Calculations on Hf2BTe MAX phase with r2SCAN yield a volume of 18.7 Å³/atom.
Calculations on orthorhombic Cs2AgPaTe4 in Fddd with r2SCAN yield a magnetization M of 0.00 Bohr magnetons per atom.
Calculations on a (001) slab of tetragonal SmCo2P2 in I4/mmm with RPBE (remark: on (001), nearest to P and Sm) yield a RPBE energy barrier for dissociative chemisorption of N2(g) of 2.09 eV, a dissociation barrier of adsorbed N2 (RPBE) of 2.66 eV and a RPBE transition-state energy for N2 dissociation of 2.09 eV.
With r2SCAN, we obtain for trigonal RbHf2Zr3N6 in P-3m1 a mass per unit volume of 8.36 g cm⁻³, a decomposition energy (negative if stable) of 20 meV/atom, an E_coh of 6.67 eV atom⁻¹ and a DOS at the Fermi level of 0.23 per eV per atom.
With r2SCAN, we obtain for trigonal Ti5Re4 in P-3m1 a bulk modulus of 200 GPa.
With r2SCAN, we obtain for Th3As5S in C2/m a volume of 23.8 Å³/atom.
Calculations on monoclinic YCuMg3S5 in C2/m with r2SCAN yield a calculated E_g of 1.74 eV.
With r2SCAN, we obtain for rhombohedral K2Ca(SO4)2 in R-3m a volume of 13.2 Å³/atom.
Calculations on orthorhombic Y12Co35AlB24 in Cmmm with r2SCAN yield a mass per unit volume of 7.28 g cm⁻³, a decomposition energy (negative if stable) of 58 meV/atom, an E_coh of 5.49 eV atom⁻¹ and a DOS at the Fermi level of 0.24 per eV per atom.
Calculations on a (110) slab of tetragonal HgBeTe2 in P-4m2 with r2SCAN+rVV10 yield a surface energy γ of 0.42 J/m^2.
With r2SCAN, we obtain for Ta4BSe8 in R3m (remark: the magnetic order is undecided) a highest magnetic moment on any atom of 0.22 Bohr magnetons and a saturation magnetic polarisation J_s of 0.04 T.
With r2SCAN, we obtain for orthorhombic NbFeAl2 in Pbam a formation energy of -0.28 eV atom⁻¹.